Formula, Symmetry, Theory, Remark, IrSbSe–IrAsSe mixing energy (P213 endmembers as reference) [meV per atom]
Ir2SbAsSe2, P21, SCAN, doubtful: it includes the strain energy of another functional's geometry, 31.11